formula & case & theory & length of the Ag-O bond to the dissociating ligand before dissociation [Å] & Σ(Wiberg-Mayer bond orders) to the leaving ligand & relaxed bond stiffness (inverse compliance) of the bond being cleaved [N/m] & sum of Bader atomic charges over the leaving ligand in the reactant [e] & D$_e$ (frozen fragment geometries) [kJ mol⁻¹] \\
\hline
the gas-phase reaction Ag(OMe) → Ag + OMe & - & PBE0-D3(BJ) & 2.019 & 0.66 & 203 & -0.56 & 161 \\
the gas-phase reaction AgCl(thf) → AgCl + THF & thf: tetrahydrofuran & PBE0-D3(BJ) & 2.173 & 0.19 & 93 & 0.09 & 99 \\